Computed values

With DFT (PBEsol), we obtain for SrLi2O2 in I4_1/amd, #141 an average volume per atom of 13.4 Å^3/atom.

Calculations on HgP2 in P63/mmc (+2% biaxial strain in the (0001) plane) with r²SCAN+D3(BJ) yield an elastic strain energy of 7.327 meV per atom and an average in-plane normal stress (+ tensile, − compressive) of 2.559 GPa.